Calculated properties

## CdMnS2 (cadmium manganese sulfide) [R3m, no. 160]
r²SCAN results
remark: not the ground state
D_calc: 4.038 g/cm³
mean distance to the closest neighbouring atom: 2.455 Å
lattice parameter a: 4.074 Å
lattice constant c: 19.87 Å
average nearest-neighbor distance at the 4-coordinate S site: 2.493 Å

## MgIn2GeN4 [Pmm2, no. 25], on the lattice of MgIn2SnN4
r²SCAN results
mean distance to the closest neighbouring atom: 2.057 Å
average nearest-neighbor distance at the 5-coordinate Ge site: 2.138 Å